Calculated properties

clinopyroxene NaScGe2O6 | r2SCAN (remark: with a line 83% as strong at 790 cm⁻¹) | frequency of the strongest IR mode between 770 and 1250 cm⁻¹: 830 cm^-1
K2ZrGe2O7 (space group C2/c, monoclinic), window: 770 1250 | LDA | frequency of the strongest IR mode between 770 and 1250 cm⁻¹: 852 cm^-1 | band strength A of the most intense infrared absorption within 770–1250 cm⁻¹: 241 km/mol per formula unit | volume-normalized sum of IR mode intensities from 770 to 1250 cm⁻¹: 1.59 km/mol per Å³ | intensity of the strongest IR band in the 770–1250 cm⁻¹ region relative to the total IR intensity at all frequencies: 3 % | highest Γ-point phonon frequency without LO–TO splitting: 877 cm^-1